Calculated properties

- molybdenum manganese boride MoMn₂B₄ (Immm): PET-OMat-S (machine-learned potential) formation energy -0.5 eV atom⁻¹
- potassium calcium bismuth oxide KCa₂BiO₅ (Immm): r²SCAN formation energy -2.1 eV atom⁻¹